Calculated properties

Pt2Se3Te (P21/m) by r²SCAN+D3(BJ) → lattice constant a 6.594 Å, lattice constant b 3.817 Å, lattice constant c 10.48 Å, density 9.503 g/cm³, mean distance to the nearest neighbour 2.542 Å, β of the conventional cell 90.15 °
Zn3S2Se (P3m1), substitutional As impurity at the Se site, on 1 of 4 sublattice sites by r²SCAN → lattice constant a 3.853 Å, lattice constant c 9.582 Å, mean distance from the doped site to its 4 nearest neighbours 2.394 Å, change in volume per atom -0.209 %
B7P2As3Sb2 (R3m) by r²SCAN → lattice constant a 3.433 Å, lattice constant c 58.98 Å
Ti5Pt4Pd (P4/mmm) by r²SCAN → lattice constant a 2.806 Å, lattice constant c 19.39 Å, density 12.25 g/cm³, mean distance to the nearest neighbour 2.770 Å, shortest distance between two atoms 2.763 Å
Ra2LuSbO6 (Fm-3m), substitutional Ac impurity at the Ra site, on 1 of 8 sublattice sites by r²SCAN → lattice constant a 8.475 Å, mean distance from the doped site to its 12 nearest neighbours 2.893 Å, change in volume per atom 0.666 %
FrRb2Au3 (P4/mmm) by r²SCAN → lattice constant a 4.188 Å, lattice constant c 12.48 Å
Nb2Ir9Rh (P4/mmm), substitutional Co impurity at the Rh site, on 1 of 4 sublattice sites by PBEsol → lattice constant a 3.857 Å, lattice constant c 11.58 Å, mean distance from the doped site to its 12 nearest neighbours 2.706 Å, change in volume per atom -0.310 %
Sc2Pt3CuSi4 (P-4m2), Co substituting for Pt (12-fold site), 1 in 12 by r²SCAN → lattice constant a 3.883 Å, lattice constant c 10.41 Å, mean distance from the doped site to its 12 nearest neighbours 2.688 Å, change in volume per atom -1.097 %
SrAu4Sb (F-43m) by r²SCAN → lattice constant a 8.046 Å
Mg14InSn (P4/mmm) by r²SCAN → lattice constant a 6.309 Å, lattice constant c 9.062 Å
La6Ru2Zn (C2/m), substitutional Ga impurity at the Zn site, on 1 of 4 sublattice sites by r²SCAN → lattice constant a 10.48 Å, lattice constant b 5.298 Å, lattice constant c 9.244 Å, mean distance from the doped site to its 8 nearest neighbours 3.358 Å, change in volume per atom 0.026 %
KNaBi2Ti4O12 (Amm2) by r²SCAN → lattice constant a 7.657 Å, lattice constant b 7.650 Å, lattice constant c 8.682 Å